[r²SCAN] Ga1 Sb1 [#216], 1/2[1-10](111) slip, shuffle plane, p-type with a carrier density of 10×10²⁰ cm⁻³: slip vector length = 4.336 Å